{"compound": "cubic PbHfO3", "space_group": "Pm-3m", "system": "optimization started from an orthorhombic Pmmm cell", "method": "MACE-MPA-0 (machine-learned potential)", "relative energy E_rel (reference: Pm-3m structure) [meV/atom]": 0.00}
{"compound": "PbZrO3", "space_group": "Pnma", "method": "PBEsol", "relative energy E_rel (reference: Pm-3m structure) [meV/atom]": -49.00}
{"compound": "cubic PbTiO3", "space_group": "Pm-3m", "system": "started as Pmmm", "method": "PBEsol", "relative energy E_rel (reference: Pm-3m structure) [meV/atom]": 0.01}